First-principles data

compound & system & functional & length of the new H-O bond in the product [Å] & length of the new Ru-O bond in the product [Å] \\
\hline
SiO2(101) (α-cristobalite, 4.9 single SiOH/nm²) & reaction O-H* + RuO4 → O-RuO3(OH)*, lateral cell area: 1.63 nm² & r²SCAN+rVV10 & 0.98 & 2.02 \\